Calculated properties

GGA-PBEsol run on BaSr₂InO (#123), neutral vacant O site, 30 atoms per supercell finished: density of states within about 0.4 eV of the Fermi level = 0.724 states/eV per atom
rMS-RPBEl run on Ca₂Pd₃Au (#166) finished: density of states within about 0.4 eV of the Fermi level = 0.447 states/eV per atom
GGA-PBEsol run on SrCaPd₄Sn₂ (#187), Ga substitutional on Sn, 1 out of 8 finished: density of states within about 0.4 eV of the Fermi level = 0.482 states/eV per atom
rev-vdW-DF2 run on LaAgAl₄Ge₂ (#166), neutral vacant Ge site, 32 atoms per supercell finished: density of states within about 0.4 eV of the Fermi level = 0.292 states/eV per atom
HSE run on BaTiBi3 (P63/mmc), Sr substituting for Ba, 1 in 6 finished: density of states within about 0.4 eV of the Fermi level = 0.486 states/eV per atom
v2-sregTM run on CrAl (#74), neutral Al-on-Cr antisite defect, 36 atoms per supercell (remark: doubtful) finished: density of states within about 0.4 eV of the Fermi level = 0.602 states/eV per atom, spin polarisation near the Fermi level = -5.00 %, net spin moment of the cell = 1.096 μB, largest spin moment on one atom = 1.504 μB
vdW-DF-C09 run on BaCaAg₂Zn₂ (#12), Mg substitutional on Ca, 1 out of 4 finished: density of states within about 0.4 eV of the Fermi level = 0.574 states/eV per atom
mTASK run on CaAu₆Ga₂ (#162), neutral vacant Ga site, 27 atoms per supercell finished: density of states within about 0.4 eV of the Fermi level = 0.313 states/eV per atom
r²SCAN run on Zr₆C₅O (#12), B substitutional on C (site 1 of 3), 1 out of 20 finished: density of states within about 0.4 eV of the Fermi level = 0.201 states/eV per atom
r²SCAN run on ZrV₄Mo (#216) finished: density of states within about 0.4 eV of the Fermi level = 1.280 states/eV per atom
r²SCAN+rVV10+SOC run on PtNiCu₂Al₆ (#156) (remark: doubtful) finished: density of states within about 0.4 eV of the Fermi level = 0.186 states/eV per atom
HISS run on Cr₂B (#140), S substitutional on B, 1 out of 8 finished: density of states within about 0.4 eV of the Fermi level = 0.444 states/eV per atom
MVS run on Ti2MnPt2CuAl2 (P-4m2), neutral Pt vacancy (site 2 of 2), 32-atom cell finished: density of states within about 0.4 eV of the Fermi level = 0.464 states/eV per atom
r²SCAN+SOC run on RuIrCu₂Al₈ (#21), neutral vacant Cu site (next to 8 Al and 2 Ru), 36 atoms per supercell finished: density of states within about 0.4 eV of the Fermi level = 0.358 states/eV per atom
vdW-DF3-opt1 run on IrO2 (Pa-3), Se substituting for Ir, 6.25% Se finished: density of states within about 0.4 eV of the Fermi level = 0.575 states/eV per atom
SOGGA run on B2 NiMn (#221), Co substitutional on Mn, 1 out of 16 finished: density of states within about 0.4 eV of the Fermi level = 0.822 states/eV per atom, spin polarisation near the Fermi level = -48.61 %, net spin moment of the cell = 67.63 μB, largest spin moment on one atom = 3.500 μB
LDA run on Y₂IrPt₃Al₄ (#115), neutral Pt-on-Ir antisite defect, 40 atoms per supercell finished: density of states within about 0.4 eV of the Fermi level = 0.560 states/eV per atom
r²SCAN+SOC run on TaWMo₁₄ (#123), neutral Ta-on-Mo antisite defect (site 5 of 5), 32 atoms per supercell finished: density of states within about 0.4 eV of the Fermi level = 0.505 states/eV per atom
r²SCAN run on Zr₃RhGa₅ (#157), neutral vacant Ga site (9-fold site), 27 atoms per supercell finished: density of states within about 0.4 eV of the Fermi level = 0.369 states/eV per atom
HISS run on Ge3Si7C2 (P3m1), neutral Ge vacancy (next to 4 Si), 48-atom cell finished: density of states within about 0.4 eV of the Fermi level = 0.116 states/eV per atom
HSEsol run on Zr4GaAl (P4/mcc) finished: density of states within about 0.4 eV of the Fermi level = 0.816 states/eV per atom
r²SCAN+SOC run on YSi2 (P6/mmm), Li substituting for Si, 12.5% Li finished: density of states within about 0.4 eV of the Fermi level = 0.346 states/eV per atom
LDA run on AgBi₂F₈ (#12) finished: density of states within about 0.4 eV of the Fermi level = 0.305 states/eV per atom
LDA run on NiAs-type NiPo finished: density of states within about 0.4 eV of the Fermi level = 0.696 states/eV per atom